Calculated properties

## YSc4Mg5 (P4/mmm)
DFT (r2SCAN) results
mean Bader effective charge QB of Y: 0.98 e
mean Bader effective charge QB of Sc: 0.90 e
mean Bader effective charge QB of Mg: -0.92 e

## C18H22Cl4N6O4Pt (P-1)
r2SCAN+rVV10 results
mean Bader effective charge QB of Pt: 1.22 e
mean Bader effective charge QB of C: 0.21 e
mean Bader effective charge QB of O: -0.49 e
mean Bader effective charge QB of N: -0.73 e
mean Bader effective charge QB of H: 0.14 e
mean Bader effective charge QB of Cl: -0.45 e

## TbNi10Si2 (P4/nmm)
DFT (r2SCAN) results
mean Bader effective charge QB of Tb: 1.62 e
mean Bader effective charge QB of Ni: -0.24 e
mean Bader effective charge QB of Si: 0.37 e

## RbLu(SO4)2 (P2/c)
DFT (r2SCAN) results
mean Bader effective charge QB of Rb: 0.92 e
mean Bader effective charge QB of Lu: 2.33 e
mean Bader effective charge QB of S: 4.08 e
mean Bader effective charge QB of O: -1.43 e

## YWGe3 (P63/mmc)
DFT (r2SCAN) results
mean Bader effective charge QB of Y: 1.75 e
mean Bader effective charge QB of W: 0.34 e
mean Bader effective charge QB of Ge: -0.70 e

## Ca3In5Br12 (P-62m)
r2SCAN+rVV10 results
mean Bader effective charge QB of Ca: 1.55 e
mean Bader effective charge QB of In: 0.82 e
mean Bader effective charge QB of Br: -0.73 e

## ZrZnIn2 (P4/mmm)
DFT (r2SCAN) results
mean Bader effective charge QB of Zr: 1.18 e
mean Bader effective charge QB of Zn: -0.36 e
mean Bader effective charge QB of In: -0.41 e

## Tm2Te5 (Cmcm)
r2SCAN+rVV10 results
mean Bader effective charge QB of Tm: 1.76 e
mean Bader effective charge QB of Te: -0.70 e

## KPtPaTe3 (Cmcm)
r2SCAN+rVV10 results
mean Bader effective charge QB of K: 0.80 e
mean Bader effective charge QB of Pt: -0.75 e
mean Bader effective charge QB of Pa: 1.86 e
mean Bader effective charge QB of Te: -0.64 e

## C15H12N2OS (P-1)
r2SCAN+rVV10 results
mean Bader effective charge QB of C: 0.16 e
mean Bader effective charge QB of H: 0.10 e
mean Bader effective charge QB of O: -1.21 e
mean Bader effective charge QB of N: -1.31 e
mean Bader effective charge QB of S: 0.25 e

## LiPuRuRh (F-43m)
DFT (r2SCAN) results
mean Bader effective charge QB of Li: 0.84 e
mean Bader effective charge QB of Pu: 0.86 e
mean Bader effective charge QB of Ru: -0.78 e
mean Bader effective charge QB of Rh: -0.92 e

## V8AlGe2 (C2/m)
DFT (r2SCAN) results
mean Bader effective charge QB of V: 0.30 e
mean Bader effective charge QB of Al: 0.07 e
mean Bader effective charge QB of Ge: -1.25 e

## KCu2CrCl8 (P-1)
r2SCAN+U+rVV10 results
mean Bader effective charge QB of K: 0.89 e
mean Bader effective charge QB of Cu: 1.01 e
mean Bader effective charge QB of Cr: 1.66 e
mean Bader effective charge QB of Cl: -0.57 e

## Mg8RhZn2 (C2/m)
DFT (r2SCAN) results
mean Bader effective charge QB of Mg: 1.39 e
mean Bader effective charge QB of Rh: -5.07 e
mean Bader effective charge QB of Zn: -3.05 e

## Mn3Sb(PO4)4 (Pm)
r2SCAN+U results
mean Bader effective charge QB of Mn: 1.73 e
mean Bader effective charge QB of Sb: 3.12 e
mean Bader effective charge QB of P: 3.86 e
mean Bader effective charge QB of O: -1.48 e

## Ca3Ir4Ge4 (Immm)
DFT (r2SCAN) results
mean Bader effective charge QB of Ca: 1.44 e
mean Bader effective charge QB of Ir: -1.09 e
mean Bader effective charge QB of Ge: 0.01 e

## Ba2LaSnSe5 (Cmc2_1)
r2SCAN+rVV10 results
mean Bader effective charge QB of Ba: 1.47 e
mean Bader effective charge QB of La: 1.83 e
mean Bader effective charge QB of Sn: 1.01 e
mean Bader effective charge QB of Se: -1.16 e

## Fe4OF7 (Cmc2_1)
r2SCAN+U results
mean Bader effective charge QB of Fe: 1.70 e
mean Bader effective charge QB of O: -1.24 e
mean Bader effective charge QB of F: -0.80 e

## Ni2IrZn8 (C2/m)
DFT (r2SCAN) results
mean Bader effective charge QB of Ni: -0.31 e
mean Bader effective charge QB of Ir: -1.09 e
mean Bader effective charge QB of Zn: 0.21 e

## Yb2CdSb2 (Cmc2_1)
r2SCAN+rVV10 results
mean Bader effective charge QB of Yb: 1.34 e
mean Bader effective charge QB of Cd: 0.06 e
mean Bader effective charge QB of Sb: -1.37 e

## Ti4AlSn (C2/m)
DFT (r2SCAN) results
mean Bader effective charge QB of Ti: 0.55 e
mean Bader effective charge QB of Al: -0.95 e
mean Bader effective charge QB of Sn: -1.26 e

## Ag3MnO4 (C2/c)
r2SCAN+U results
mean Bader effective charge QB of Ag: 0.67 e
mean Bader effective charge QB of Mn: 1.94 e
mean Bader effective charge QB of O: -0.99 e

## Mg2Pd4Ag3 (C2/m)
DFT (r2SCAN) results
mean Bader effective charge QB of Mg: 1.60 e
mean Bader effective charge QB of Pd: -0.64 e
mean Bader effective charge QB of Ag: -0.22 e

## CePdF6 (P-31c)
DFT (r2SCAN) results
mean Bader effective charge QB of Ce: 2.65 e
mean Bader effective charge QB of Pd: 1.42 e
mean Bader effective charge QB of F: -0.68 e

## La6IrSe3S2 (C2/m)
r2SCAN+rVV10 results
mean Bader effective charge QB of La: 1.57 e
mean Bader effective charge QB of Ir: -2.02 e
mean Bader effective charge QB of Se: -1.43 e
mean Bader effective charge QB of S: -1.55 e

## Ta3NbAu (P-1)
DFT (r2SCAN) results
mean Bader effective charge QB of Ta: 0.31 e
mean Bader effective charge QB of Nb: 0.46 e
mean Bader effective charge QB of Au: -1.39 e

## C13H16O4 (P2_1)
r2SCAN+rVV10 results
mean Bader effective charge QB of C: 0.30 e
mean Bader effective charge QB of H: 0.05 e
mean Bader effective charge QB of O: -1.19 e

## EuNbF6 (R-3m)
DFT (r2SCAN) results
mean Bader effective charge QB of Eu: 1.88 e
mean Bader effective charge QB of Nb: 2.66 e
mean Bader effective charge QB of F: -0.76 e

## K2BaRuO4 (I-4m2)
DFT (r2SCAN) results
mean Bader effective charge QB of K: 0.82 e
mean Bader effective charge QB of Ba: 1.58 e
mean Bader effective charge QB of Ru: 1.44 e
mean Bader effective charge QB of O: -1.17 e

## BaPdZnSb2 (P4/nmm)
r2SCAN+rVV10 results
mean Bader effective charge QB of Ba: 1.29 e
mean Bader effective charge QB of Pd: -0.67 e
mean Bader effective charge QB of Zn: 0.16 e
mean Bader effective charge QB of Sb: -0.39 e

## Pb3Ga3Ge2SbO14 (P321)
DFT (r2SCAN) results
mean Bader effective charge QB of Pb: 1.49 e
mean Bader effective charge QB of Ga: 1.97 e
mean Bader effective charge QB of Ge: 2.42 e
mean Bader effective charge QB of Sb: 3.08 e
mean Bader effective charge QB of O: -1.31 e

## Cu8ZnGe2 (Immm)
DFT (r2SCAN) results
mean Bader effective charge QB of Cu: 0.01 e
mean Bader effective charge QB of Zn: 0.21 e
mean Bader effective charge QB of Ge: -0.13 e